At the PBEsol level, monoclinic SnPtS2SeTe (Pm, no. 6) (1 + 1 superlattice) shows a mean distance from Pt to its 6 nearest neighbours of 2.521 Å and a mean distance from Sn to its 6 nearest neighbours of 2.684 Å.